DFT results

Task: estimate the r²SCAN result for the W-W pair (W on Cu's site) in Cu [Fm-3m] (108-site supercell, 4.42 Å apart, on lattice sites 4.37 Å apart, sharing 2 host neighbours).
Answer: relaxation volume change ΔV_rel on pairing 0.0 Å^3, largest displacement among the host lattice atoms 0.05 Å, partial charge on tungsten from Bader analysis 0.56 e, shortest W-Cu interatomic distance 2.56 Å and displacement of W from the ideal lattice site 0.02 Å

Q: What does r²SCAN give for the Ru-Cl pair (Ru on Mo's site and Cl on Mo's site) in Mo [Im-3m] (108-site supercell, 3.06 Å apart, on lattice sites 2.73 Å apart, sharing no host neighbours)?
A: The relaxation volume change ΔV_rel on pairing is -0.2 Å^3, the largest displacement among the host lattice atoms is 0.08 Å, the partial charge on ruthenium from Bader analysis is -0.78 e, the shortest Ru-Mo interatomic distance is 2.66 Å, the displacement of Ru from the ideal lattice site is 0.06 Å and the partial charge on chlorine from Bader analysis is -0.78 e.

Q: What does r²SCAN give for the substitutional-interstitial Ta-O pair (Ta on the Ru site) in ruthenium metal [#194] (96-site supercell, 2.76 Å apart, sharing 3 host neighbours, O beside 4 Ru)?
A: The relaxation volume change ΔV_rel on pairing is -0.2 Å^3, the largest displacement among the host lattice atoms is 0.35 Å, the partial charge on tantalum from Bader analysis is 1.35 e, the shortest Ta-Ru interatomic distance is 2.66 Å, the displacement of Ta from the ideal lattice site is 0.03 Å and the partial charge on oxygen from Bader analysis is -0.97 e.

Q: What does r²SCAN give for the substitutional-interstitial Ru-O pair (Ru on the Rh site) in metallic rhodium [#225] (108-site supercell, 4.20 Å apart, sharing 1 host neighbour, O beside 4 Rh)?
A: The relaxation volume change ΔV_rel on pairing is -0.1 Å^3, the largest displacement among the host lattice atoms is 0.27 Å, the partial charge on ruthenium from Bader analysis is 0.24 e, the shortest Ru-Rh interatomic distance is 2.54 Å, the displacement of Ru from the ideal lattice site is 0.05 Å and the partial charge on oxygen from Bader analysis is -0.85 e.